Calculated properties

| Compound | Symmetry | Method | Bare plasma frequency ωpl [eV] | rms electron group velocity at EF [×10⁵ m/s] | Figure of merit ρ0λ [×10⁻¹⁶ Ω m²] | min. plasma freq. [eV] | Largest principal value of ωp [eV] | Resistivity × MFP along the best axis [×10⁻¹⁶ Ω m²] |
|---|---|---|---|---|---|---|---|---|
| BaIn₂ | Imma | DFT-r2SCAN | 2.17 | 5.48 | 61.1 | 1.74 | 2.66 | 43.0 |